crystal; symmetry; system; method; electron work function [eV]
rhombohedral HfZrCN; R3m; (11-20) surface plane, 9.7 Å film; GGA-PBEsol; 3.26
Mn3Ir; -; (0001)-cut slab, about 8 Å thick, with Mg for the outermost Mn; DFT-LDA; 3.91